DFT results

Crystal, Space group, Case, Method, Remark, Result
Ga2TaSbO8, Cmmm, -, LC-ωPBE, -, calculated smallest direct gap 9.234 eV
KNaCaSn, F-43m, -, LC-ωPBE, -, calculated smallest direct gap 5.523 eV
monoclinic Na2CaCd2Te4 (sodium calcium cadmium telluride), "C2/m, no. 12", -, r2SCAN, -, hole effective mass (harmonic mean over directions) 0.492 m_e
rhombohedral VFeF6 (vanadium iron fluoride), "R-3, no. 148", (0001) plane strained biaxially by -1%, MACE-MPA-0 (machine-learned potential), without LO-TO splitting, highest optical phonon frequency at Γ 512 cm⁻¹
CoRh3Sn8, P422, -, MACE-MPA-0 (machine-learned potential), -, modulus of rigidity (Hill average) 45.89 GPa; Hill-averaged Young's modulus 120.7 GPa; C11 196.9 GPa; C12 76.94 GPa; C13 64.73 GPa; C33 176.8 GPa
tetragonal AgCuSe4SiZn, "I-4, no. 82", -, HSE12, -, calculated bandgap energy 2.3 eV
monoclinic Ba2CaPb3S6 (barium calcium lead sulfide), "C2/m, no. 12", -, r2SCAN, -, mean electronic dielectric constant ε∞ 6.680; directionally averaged long-wavelength refractive index 2.585
monoclinic GeSc2Se, "C2/m, no. 12", -, HSE06, -, calculated bandgap energy 0.0 eV